* La₆CN₂ [No. 2]: PBEsol density of states N(E) averaged over approximately EF ± 0.2 eV 0.854 states/eV per atom
* Ti3TaNb3C7 [R3m], N substituting for C (site 5 of 7), 4.76% N: r2SCAN density of states N(E) averaged over approximately EF ± 0.4 eV 0.293 states/eV per atom
* Pb₄SSe₂Te [No. 10], iodine incorporated on the tellurium sublattice (I_Te), substituted fraction x = 1/4: LDA energy of substitution -0.15 eV
* Sn₂Si₄GeC [No. 6]: PBEsol V/N 20.7 A^3/atom
* scheelite-type ZrSiO₄, potassium incorporated on the zirconium sublattice (K_Zr), substituted fraction x = 1/4: DSH calculated maximum gap around the Fermi energy 3.132 eV, calculated energy separation between the highest filled and lowest empty states 1.630 eV, cell spin magnetic moment 3 μ_B, maximum spin magnetic moment on a single atom 0.495 μ_B; vs experimental value: undoped ZrSiO4 (body-centred tetragonal, I41/amd): band gap = 6.5 eV (approximate experimental value)
* TaGe₂ [No. 153], indium incorporated on the germanium sublattice (In_Ge), substituted fraction x = 1/18: r2SCAN lattice parameter along the a axis 4.989 Å, cell length c 6.791 Å, average bond length at the dopant site (10 nearest neighbors) 2.853 Å, relative change in mean atomic volume 1.473 %
* V₈Sn [No. 139]: PET-OMat-S (machine-learned potential) GH 47.88 GPa, VRH Young's modulus 130.4 GPa, elastic stiffness constant C11 216.5 GPa, elastic stiffness constant C12 124.9 GPa, elastic stiffness constant C13 124.6 GPa, elastic stiffness constant C33 235.6 GPa
* MnFe₂CoNi₂(110) [No. 99], film thickness 5.2 Å: HSEsol density of states N(E) averaged over approximately EF ± 0.2 eV 0.264 states/eV per atom, maximum spin magnetic moment on a single atom 4.171 μ_B
* Sc3Ir2Ni [P-3m1]: r2SCAN lattice parameter along the a axis 4.522 Å, cell length c 11.05 Å
* MgZn₃STe₃ [No. 38]: r2SCAN calculated maximum gap around the Fermi energy 0.957 eV, calculated energy separation between the highest filled and lowest empty states 0.957 eV
* CaAlGaB₂O₇ [No. 161]: MACE-MPA-0 (machine-learned potential) GH 35.92 GPa, VRH Young's modulus 96.07 GPa, maximum zone-centre vibrational frequency of the computational cell 1228 cm^-1, mixing energy relative to CaAl₂B₂O₇ and CaGa₂B₂O₇ in the R3̄c structure -2.151 meV/atom, ν_VRH 0.337, aggregate compressional wave velocity VP 7.345 km/s
* TiPtSe₃Te [No. 156], neutral selenium vacancy (V_Se) (site 1 of 3), supercell of 24 atoms: r2SCAN+rVV10 (remark: doubtful: the average over energy may be far from the value at the Fermi level itself, and can even change the other way) density of states N(E) averaged over approximately EF ± 0.4 eV 0.479 states/eV per atom